With DFT-PBEsol, we obtain for ordered Ga2CS0.5Te0.25Se0.25 (Imm2) a mean density of states in a window of roughly ±0.4 eV centred on E_F of 0.270 states/eV per atom.
Calculations on AgLiPb2S3 (Cm) (constrained to the NaLiPb2S3 lattice) with rVV10 yield a CBM effective mass of 0.37 m_e.
Calculations on Cl4FK2Ti (P4/mmm) with OFR2 yield a maximum site-projected spin moment of 0.859 μ_B.
With rSCAN, we obtain for BiInSe2 (R3m) (uniaxially strained by +1.5% along [1-100]) a directionally averaged hole effective mass (harmonic mean) of 0.234 m_e.
With SevenNet-l3i5 (machine-learned potential), we obtain for CoRh8 (I4/mmm) (under an applied pressure of 4 GPa) a mean atomic volume of 13.7 Å3/atom.
Calculations on S (P21/c) (at 4 GPa) with vdW-DF yield a calculated E_g^dir of 2.162 eV.
With r2SCAN-L, we obtain for Cd2Mg3S4Se2Zn (P1) a directionally averaged hole effective mass (harmonic mean) of 0.600 m_e.
With PBEsol+DMFT, we obtain for LuY2Fe9 (R-3m) a calculated VBM–CBM gap of 0.00 eV.
With r2SCAN+rVV10, we obtain for C2GeN2Se2 (P-1) a CBM effective mass of 0.70 m_e.
Calculations on Rb2CaMgSb2 (P-4m2) with SCAN0 yield a mean atomic volume of 37.0 Å3/atom.
With DFT-r2SCAN, we obtain for Ba2TiSnO6 (P4/mmm) a mean atomic volume of 13.5 Å3/atom.
With r2SCAN+rVV10, we obtain for Hf2NbSe3Te3 (P3m1) a mean density of states in a window of roughly ±0.2 eV centred on E_F of 0.417 states/eV per atom.
With DFT-PBEsol, we obtain for GaPtTi4 (I422) (constrained to the Zr4PtGa lattice) a mean density of states in a window of roughly ±0.2 eV centred on E_F of 1.818 states/eV per atom.
Calculations on BaO6RuTi (P-31m) (under an applied pressure of 1.5 GPa) with DFT-r2SCAN yield a mean atomic volume of 14.4 Å3/atom.
With CHGNet 0.3.0 (machine-learned potential), we obtain for CoMn (P3m1) (under biaxial strain of +1.2% in the (10-10) plane) a ΔE vs. the undeformed cell of 1.923 meV atom⁻¹ and an average in-plane normal stress (+ tensile, − compressive) of 2.300 GPa.
With DFT-PBEsol, we obtain for Ag2AsGaSe4 (I-4) a mean atomic volume of 25.8 Å3/atom.
With DFT-PBEsol, we obtain for Fe6Ge4Si2Ti (P6/mmm) (remark: doubtful) a ρ_calc of 7.467 g/cc, an average nearest-neighbour interatomic distance of 2.427 angstrom, an a-axis length of 4.894 angstrom, a c-axis lattice parameter of 7.823 angstrom and an avg. NN distance at the Ti site (20 neighbors) of 2.966 angstrom.
With BEEF-vdW, we obtain for Co4Ni (Immm) (under biaxial strain of -1.6% in the (100) plane) a mean atomic volume of 10.8 Å3/atom.
Calculations on FeGa5Y3 (P-62m) with SevenNet-l3i5 (machine-learned potential) yield an enthalpy of formation of -0.57 eV/atom.
Calculations on La4BiTe3 (Cmmm) with DFT-HSE06 yield a mean density of states in a window of roughly ±0.2 eV centred on E_F of 0.461 states/eV per atom.
With DFT-r2SCAN, we obtain for AsC2Nb4Zn (P-6m2) (under biaxial strain of +1.5% in the (0001) plane) an a-axis length of 3.300 angstrom, a c-axis lattice parameter of 12.47 angstrom, a ρ_calc of 7.569 g/cc, an average nearest-neighbour interatomic distance of 2.346 angstrom, a shortest Nb–X distance (X in the first shell) of 2.193 angstrom and a longest Nb–X distance (X = first-shell neighbor) of 2.254 angstrom.
Calculations on Al2Ga3In2P7 (R3m) with DFT-HSE06 yield a calculated VBM–CBM gap of 1.87 eV.
With rVV10, we obtain for ordered In0.25Al0.625Ga0.125Te0.5S0.5 (Cm) (under biaxial strain of +2.4% in the (100) plane) a ΔE vs. the undeformed cell of 7.487 meV atom⁻¹ and an average in-plane normal stress (+ tensile, − compressive) of 1.730 GPa.
Calculations on ErHS (P-6m2) with DFT-PBEsol yield a mean atomic volume of 14.1 Å3/atom.